Simulation summary

* tetragonal Ru$_3$Ti$_2$Ta (P4/mmm): vdW-DF3-opt1 mean atomic volume 14.6 Å3/atom
* monoclinic Zn$_4$Se$_2$STe (Pm): PBE0 mean atomic volume 23.7 Å3/atom